Simulation summary

According to DFT-r2SCAN, Al [Fm-3m] (uniaxial tension along [100] superimposed on a constant hydrostatic tensile stress of 2 GPa, other stress components relaxed, stress and strain relative to the hydrostatic state) has a separation of the neighboring aluminum atoms pulled apart most under tensile loading to 0% strain of 2.841 Å, a separation of the neighboring aluminum atoms pulled apart most under tensile loading to 1% strain of 2.851 Å, a separation of the neighboring aluminum atoms pulled apart most under tensile loading to 2.5% strain of 2.867 Å, a separation of the neighboring aluminum atoms pulled apart most under tensile loading to 5% strain of 2.895 Å, a separation of the neighboring aluminum atoms pulled apart most under tensile loading to 7.5% strain of 2.924 Å and a separation of the neighboring aluminum atoms pulled apart most under tensile loading to 10% strain of 2.956 Å.